DFT results

HfCoIn (P-62m) by r2SCAN -> number of electrons in occupied 5d states per Hf atom 3.1, mean energy of the filled hafnium 5d states measured from the Fermi level -2.10 eV, number of electrons in occupied 3d states per Co atom 7.9, mean energy of the filled cobalt 3d states measured from the Fermi level -1.75 eV, number of electrons in occupied 5s states per In atom 1.1, mean energy of the filled indium 5s states measured from the Fermi level -6.34 eV
TlSr₂OsO₆ (P1, #1) by r2SCAN -> number of electrons in occupied 6s states per Tl atom 1.7, thallium 6s band centre (filled states only, valence band top at zero) -4.17 eV, number of electrons in occupied 6p states per Tl atom 0.7, thallium 6p band centre (filled states only, valence band top at zero) -3.75 eV, number of electrons in occupied 5d states per Os atom 4.9, osmium 5d band centre (filled states only, valence band top at zero) -6.09 eV